DFT results

compound	symmetry	functional	remark	mixing energy relative to Si4Ge3Sn and Si4C3Sn in the Pm structure [meV per atom]
Si4Ge2CSn	Pm	PBEsol	doubtful: the cell and its end members may not have kept one structure	24.61